Simulation summary

At the HSE06 level, a (11-20)-oriented La3GeS2 surface [P-3m1] (thickness t = 4.2 Å) shows a work function of 2.5 eV.